Calculated properties

harmonic transition-state theory on RPBE//rev-vdW-DF2 run on the reaction BF2* → BF* + F* on Ir(211) finished: log10 of the rate constant of the forward reaction in s⁻¹ at 200 °C = 1.2, log10 of the rate constant of the forward reaction in s⁻¹ at 300 °C = 3.1, log10 of the rate constant of the forward reaction in s⁻¹ at 400 °C = 4.4, log10 of the reverse reaction rate per site in s⁻¹ at unit coverages and 300 °C = 5.4
harmonic transition-state theory on rev-vdW-DF2 run on surface reaction CCNH_ads → CCN_ads + H_ads on NiSi(111), Ni/Si termination (remark: this method missed its lab check on barriers) finished: log10 of the rate constant of the forward reaction in s⁻¹ at 200 °C = 0.6, log10 of the rate constant of the forward reaction in s⁻¹ at 300 °C = 2.9, log10 of the rate constant of the forward reaction in s⁻¹ at 400 °C = 4.5, log10 of the reverse reaction rate per site in s⁻¹ at unit coverages and 300 °C = 0.6
harmonic transition-state theory on rev-vdW-DF2 run on formation of Mo(NH)* and (CH3)3CNH2* from Mo((CH3)3CNH2)(NH)* on the Mo/N-terminated (001) facet of β-phase Mo2N (remark: this method missed its lab check on barriers; no saddle, and the path may rise further) finished: log10 of the rate constant of the forward reaction in s⁻¹ at 200 °C = 8.0, log10 of the rate constant of the forward reaction in s⁻¹ at 300 °C = 8.7, log10 of the rate constant of the forward reaction in s⁻¹ at 400 °C = 9.2
harmonic transition-state theory on r²SCAN+rVV10//rev-vdW-DF2 run on the reaction NH2* → NH* + H* on Mo(110) (remark: the same calculation in rev-vdW-DF2 missed its lab check on barriers) finished: log10 of the rate constant of the forward reaction in s⁻¹ at 200 °C = 9.5, log10 of the rate constant of the forward reaction in s⁻¹ at 300 °C = 10.1, log10 of the rate constant of the forward reaction in s⁻¹ at 400 °C = 10.6, log10 of the reverse reaction rate per site in s⁻¹ at unit coverages and 300 °C = 0.0